Calculated properties

Task: estimate the r²SCAN with the RPA's correction result for a neutral vacancy on the vanadium sublattice in Al₈Ir₂V (Immm, no. 71).
Answer: vanadium vacancy energy E_vac with the random-phase approximation (RPA) correction 1.19 eV